Simulation summary

| compound | symmetry | theory | remark | energy of mixing from Ni3Fe and Co3Fe in the Pm-3m structure [meV/atom] |
|---|---|---|---|---|
| CoNi2Fe | P4/mmm | DFT-LDA | doubtful: it includes the strain energy of another functional's geometry | -12.06 |